non-crystalline In–Ga–Zn oxide with [In]:[Ga]:[Zn] = 4:1:1, In atom (bonded to 5 O; 3.95 Å from the defect) at an O vacancy holding one H (charge +1; as H on metal; the missing O was bonded to 2 In and 1 Ga; nearest metals In at 2.0 Å, In at 2.2 Å, Ga at 2.9 Å, In at 3.3 Å and In at 3.9 Å) by r²SCAN (remark: not checked against measurements; a learned potential made the glass; includes a lasting rearrangement of the glass; without the cell's charged background, about 0.2 eV higher per unit of positive charge; with the core hole its sign may differ) -> initial-state In 1s binding-energy shift (relative to its element's mean in the defect-free film) 0.28 eV, initial-state In 1s binding-energy shift (relative to the same atom without the defect) 0.02 eV
aqueous conversion of [Cu(C7H4O3)(H2O)4] (octahedral, doublet, ligand bound by 1 carboxyl O and 1 phenolic O) to [Cu(C7H4O3)(H2O)3] (square pyramidal, doublet, ligand bound by 1 carboxyl O and 1 phenolic O), balanced by liquid water; ligand, in any protonation state: salicylate by ωB97M-V/SMD//B3LYP-D4 with no outer waters (remark: not checked against measurements) -> standard Gibbs energy change at 25 °C -5.3 kJ/mol
reaction GeF3-GeH3 + HF2⁻ (Ge-Ge cleavage, aqueous, Ge cluster model), 3 further explicit waters, etchant at 1 mol/L, associative path by ωB97M-V/SMD//B3LYP-D4 (remark: this method missed its lab check; B3LYP-D4 and ωB97M-V disagree, so the saddle may be misplaced; ωB97M-V's barriers for Ge and SiGe are far above those from measured etch rates) -> Gibbs energy barrier at 25 °C (largest rise from the reactants or any minimum reached first) 130.5 kJ/mol, log10 of the Eyring rate per bond in s⁻¹ (25 °C, 1 mol/L of etchant) -10.1, log10 of the second-order Eyring rate constant per bond in L mol⁻¹ s⁻¹ (25 °C, dilute limit) -9.8
elementary step SiH2CH3* → SiHCH3* + H* on the Ni-terminated (100) surface of δ-Ni2Si (axes b < a < c) by RPBE//rev-vdW-DF2 (remark: not checked against measurements) -> reaction energy (each species adsorbed separately) 0.34 eV
AlHCl2 adsorbed on Mo(110) by RPBE//rev-vdW-DF2 (remark: the same calculation in rev-vdW-DF2 missed its lab check on binding energies; some starts fell apart, so it may be short-lived) -> harmonic free energy of adsorption at 10 Pa (200 °C) -0.41 eV, harmonic free energy of adsorption at 10 Pa (300 °C) -0.16 eV, harmonic free energy of adsorption at 10 Pa (400 °C) 0.09 eV
Co (0001), bare, bis(ethylcyclopentadienyl)ruthenium adsorbed on a full inhibitor layer of aniline (bound by aniline → C6H6N* + ½ H2; 2.0 per nm²), less one molecule per cell,, 1.47 nm² cell, gas at 10 Pa by transition-state theory on rev-vdW-DF2//r2SCAN+rVV10 (remark: not checked against measurements; with estimated vibrations) -> log10 of the equilibrium fractional coverage by the intact molecule, ignoring reactions (250 °C) -6.8
amorphous In-Zn oxide (In:Zn = 1:2), Zn atom (neighbours O at 1.85, 1.88 and 1.95 Å; nearest metal Zn at 2.90 Å; 2.43 Å from the defect) at an O vacancy (charge +2; the missing O was bonded to 2 In and 2 Zn; nearest metals In at 2.2 Å, Zn at 2.3 Å, Zn at 2.4 Å, In at 2.6 Å and Zn at 3.4 Å) by HSE06 on r2SCAN geometries (remark: such values missed their lab check; a learned potential made the glass; includes a lasting rearrangement of the glass) -> quadrupole coupling C_Q of ⁶⁷Zn 54.5 MHz, field-gradient asymmetry η 0.49
amorphous Si3N4 with 4.3 NH2 and 4.3 NH per nm², methanesulfonic acid adsorbed, 1.16 nm² cell by transition-state theory on HSE06-D3(BJ)//r2SCAN+rVV10 (remark: not checked against measurements; one patch of a glass that a learned potential made; the slab has a lower form) -> Arrhenius activation energy of molecular desorption (250 °C) 1.12 eV, log10 of the rate constant of molecular desorption in s⁻¹ (150 °C) 4.1, log10 of the rate constant of molecular desorption in s⁻¹ (250 °C) 6.7, log10 of the rate constant of molecular desorption in s⁻¹ (350 °C) 8.4, log10 of the rate constant of molecular desorption in s⁻¹ (450 °C) 9.6